Calculations on the (11-20) facet of trigonal TlMgO6I in P312, no. 149 (film 5.2 angstroms in thickness) with HSE06 hybrid DFT yield an E_vac − E_VBM of 8.49 eV. In the lab, GaAs (F-43m) shows an ionisation energy of 5.4 eV ((001) face, c(2x8) reconstruction, corrected value, ultraviolet photoemission). With WC, we obtain for the (001) facet of SC16 GaAs in Pa-3, no. 205 (film 3.5 angstroms in thickness) an E_vac − E_VBM of 5.45 eV. With DFT (PBEsol), we obtain for the (11-20) facet of trigonal ZnCd3S2Te2 in P3m1, no. 156 (film 6.4 angstroms in thickness) an E_vac − E_VBM of 5.67 eV. Calculations on the (001) facet of tetragonal InSc2N3 in P4/nmm, no. 129 (film 13.6 angstroms in thickness) with HSE06 hybrid DFT yield an E_vac − E_VBM of 4.47 eV.